According to DFT-r2SCAN, the Pd6PbTe (111) surface (space group Fm-3m, cubic) (remark: on the Pd3Pb side of (111), with the saddle 0.30 eV below the gas) has a r2SCAN H2S(g) dissociative chemisorption barrier of 0.00 eV.
At the DFT-r2SCAN level, the YNi3P3 (001) surface (space group I4/mmm, tetragonal) (remark: on (001), nearest to P) shows a r2SCAN H2S(g) dissociative chemisorption barrier of 0.10 eV, a r²SCAN barrier height ΔE‡ for dissociating adsorbed H2S of 0.22 eV and a H2S dissociation TS energy (r2SCAN) of 0.1 eV.
According to DFT-r2SCAN, the Pd3Pb (111) surface (space group Pm-3m, cubic) (remark: on (111), with the saddle 0.42 eV below the gas) has a r2SCAN H2S(g) dissociative chemisorption barrier of 0.00 eV.
At the DFT-r2SCAN level, the Hf3Pd4As4 (100) surface (space group Pm, monoclinic) (remark: on the first side of (100), with the saddle 1.05 eV below the gas) shows a r2SCAN H2S(g) dissociative chemisorption barrier of 0.00 eV.
According to DFT-r2SCAN, the (100) surface of PdAsP (space group P213) (remark: on (100), with the saddle 0.33 eV below the gas) has a r2SCAN H2S(g) dissociative chemisorption barrier of 0.00 eV.
According to DFT-r2SCAN, the PtAg3 (111) surface (space group Pm-3m, cubic) (remark: on (111), with the saddle 0.42 eV below the gas) has a r2SCAN H2S(g) dissociative chemisorption barrier of 0.00 eV.
At the the study of a molecule's splitting in DFT (r2SCAN, on a path from the gas that only a learned potential relaxed) level, the TaNi4Pb (100) surface (space group F-43m, cubic) (remark: on (100)) shows a r2SCAN H2S(g) dissociative chemisorption barrier of 0.00 eV.
At the DFT-r2SCAN level, the TiNi5Pb2 (001) surface (space group I4/mmm, tetragonal) (remark: on (001), next to Pb) shows a r2SCAN H2S(g) dissociative chemisorption barrier of 1.14 eV, a r²SCAN barrier height ΔE‡ for dissociating adsorbed H2S of 1.27 eV, a H2S dissociation TS energy (r2SCAN) of 1.14 eV and a r2SCAN dissociative adsorption energy of H2S (adjacent fragments) of 1.02 eV.